With r²SCAN, we obtain for Au₆Ba₂GaGe (Immm) a formation energy of -0.52 eV per atom.